{"compound": "reaction Al(Me-amd)(CH3)2* → Al(Me-amd)(CH3)* + CH3* on Al/Cu-terminated θ-CuAl2(101)", "system": "Me-amd: N,N'-dimethylacetamidinate", "method": "harmonic transition-state theory on optB88-vdW//rev-vdW-DF2", "remark": "the same calculation in rev-vdW-DF2 missed its lab check on barriers", "log10 of the forward rate coefficient in s⁻¹ at 200 °C": 9.5, "log10 of the forward rate coefficient in s⁻¹ at 300 °C": 10.0, "log10 of the forward rate coefficient in s⁻¹ at 400 °C": 10.4, "lg(k_rev/s⁻¹) at 300 °C, site-normalised, unit coverages": 7.9, "log10 of the probability of reaction per surface impingement from the gas at 300 °C": 0.0}
{"compound": "N,H-codoped polar orthorhombic HfO₂ (Pca2_1) with N on 1.56% and H on 1.56% of the anion sites", "system": "stress-free, Hf32O62NH cell", "method": "HSE06", "mean strain-clamped static permittivity, electronic plus ionic": 20.7, "κ along the long axis a (static, fixed strain)": 18.6, "constant-strain static dielectric constant, b-axis component": 21.9, "polar-axis (c) static dielectric constant, strain-clamped": 21.7}
{"compound": "polar orthorhombic (Pca21) Hf0.5Zr0.5O2 with Lu on 6.25% of the cation sites and compensating vacancies on 1.56% of the O sites", "system": "(111) film at -2% biaxial strain, one quasi-random Hf15Zr15Lu2O63 cell, uniform polarization reversal with the polar and spacer layers swapping roles", "method": "r2SCAN", "remark": "not checked against measurements", "ferroelectric switching barrier [meV per formula unit]": 45.0, "energy offset of the reversed-polarization state from the starting state, without dopant migration [meV per formula unit]": 17.5, "spontaneous polarization P_s (half the switched charge along c) [μC cm⁻²]": 51.6}
{"compound": "bare α-quartz SiO2(0001), closed by siloxane bridges", "system": "band of the rock of CH3 bonded to N (mixed with the antisymmetric deformation of CH3 bonded to N; the highest in wavenumber of 4 such; one mode per cell) at the reacting site after the step SiMe3(NMe2) → SiMe3* + NMe2*, 1.4 nm² cell", "method": "r2SCAN+rVV10", "remark": "such values missed their lab check in r2SCAN+rVV10; the product may have lower forms", "harmonic wavenumber [cm⁻¹]": 1307, "harmonic frequency with H replaced by D [cm⁻¹]": 1232}
{"compound": "amorphous InGaZnO4", "system": "O atom (bonded to 1 In, 1 Ga and 2 Zn; to 1 Ga and 3 Zn without the defect; 2.51 Å from the defect) at interstitial H (charge -1; as H on metal; nearest metals Ga at 1.7 Å, Zn at 1.7 Å, Zn at 2.7 Å, Ga at 3.3 Å and Ga at 3.3 Å)", "method": "LAK on r2SCAN geometries", "remark": "such values missed their lab check; a learned potential made the glass; usually not the lowest form at this charge; includes a lasting rearrangement of the glass", "oxygen-17 quadrupolar coupling C_Q [MHz]": -1.79}
{"compound": "hexagonal lanthana", "system": "complex formed by Zr replacing La and Si replacing La, charge +1, spin 1/2, about Cs symmetry", "method": "DD-PBE0 on HSE06 geometries", "remark": "this charge is never the stable one", "net spin magnetization summed over all La sites [electrons]": 0.14, "net spin magnetization summed over all O sites [electrons]": 0.33, "net spin magnetization summed over all Si sites [electrons]": 0.01, "net spin magnetization summed over all Zr sites [electrons]": 0.52}
{"compound": "clean Ta(110)", "system": "reaction C5H5* + H* → CpH (ligand's removal by adsorbed hydrogen; following CpH → C5H5* + H*), 1.23 nm² cell", "method": "r2SCAN+rVV10", "transition-state Bader charge of the reacting H atom [e]": -0.21}
{"compound": "Ga-Zn-O in the amorphous phase (Ga:Zn at. ratio 5:1)", "system": "O atom (of a hydroxyl; neighbours Ga at 1.89 Å (which has 4 O), Ga at 2.10 Å (6 O); H at 0.967 Å; 0.97 Å from the defect) at interstitial H (charge -1; as a hydroxyl; nearest metals Ga at 2.4 Å, Ga at 2.5 Å, Ga at 2.8 Å, Ga at 3.0 Å and Ga at 3.2 Å)", "method": "r2SCAN", "remark": "not checked against measurements; a learned potential made the glass; metals trap two of the electrons; includes a lasting rearrangement of the glass; without the cell's charged background, about 0.2 eV higher per unit of positive charge; with the core hole its sign may differ", "initial-state O 1s core-level binding energy shift relative to the O average in the defect-free film [eV]": 0.13, "initial-state ΔBE(O 1s) vs. the same atom without the defect [eV]": 0.30}
{"compound": "V_N–2H complex near the Si₃N₄/Si(001) interface", "system": "3.7 Å into the amorphous Si3N4 from interface 1", "method": "HSE06", "remark": "one site in one model; shallow levels aren't counted; the passivant doesn't stay bonded at the defect; the defect moves or rebonds away from this site", "thermodynamically stable charge state with the Fermi level at the Si valence band maximum [e]": 1, "stable charge state at the Si CBM [e]": -1}
{"compound": "GaN(101̄0) surface passivated with one fluorine atom on every top-layer gallium and one hydrogen atom on every top-layer nitrogen", "system": "etch step *GaF + *NH + HF(g) → *GaF-F + *NH-H (HF splitting its H-F bond over GaF and NH), 0.99 nm² cell", "method": "RPBE//r2SCAN+rVV10", "remark": "not checked against measurements", "initial-state adsorption energy E_ad (negative for binding) [eV]": -0.20, "relative energy of the product (separated reactants = 0) [eV]": 1.40}
{"compound": "CoSi₂(001)/Pca2_1-Hf₀.₅Zr₀.₅O₂(001)/CoSi₂(001) junction in short circuit with Si termination of both electrodes", "system": "8 cation planes thick, ordered alloy, fluorite-type CoSi2 strained to fit the film, abrupt single-domain model, polarization counted from cubic fluorite, with 1/2 O added for each outermost cation at its top interface, polarized toward the top interface, planes counted from the interface that the polarization points away from", "method": "r2SCAN+rVV10", "remark": "not checked against measurements; the electrode is strained by up to 5.1%", "out-of-plane polar off-centering of cations relative to anions in cation plane 8 [Å]": 0.27}
{"compound": "cubic indium phosphide", "space_group": "F4̄3m, No. 216", "system": "Ni interstitial, charge +1, 1 unpaired electron, no free-carrier scattering, 1e20 defects/cm³", "method": "HSE06 (partly with r2SCAN force constants) + T-matrix and Boltzmann transport", "remark": "the same calculation in r2SCAN missed its lab check on dopants that give free carriers; the defect's scattering is probably a little low; leaves out scattering by the defect's spin or reorientation; from a small supercell, whose images affect the defect strongly", "mean phonon relaxation rate due to defect scattering at 0.5 THz [ns⁻¹]": 0.033, "mean phonon relaxation rate due to defect scattering at 1 THz [ns⁻¹]": 1.2, "mean phonon relaxation rate due to defect scattering at 1.5 THz [ns⁻¹]": 51, "mean phonon relaxation rate due to defect scattering at 2 THz [ns⁻¹]": 51, "mean phonon relaxation rate due to defect scattering at 3 THz [ns⁻¹]": 48}